First-principles data

| Crystal | Space group | System | Method | Remark | m_h* (harmonic average over directions) [m₀] |
|---|---|---|---|---|---|
| ZnTlN3O6 | R3 | - | SCAN | doubtful | 1.532 |
| C₄H₈N₁₀O₈ | P1̄ | P = 3 GPa | r2SCAN+D4 | - | 3.766 |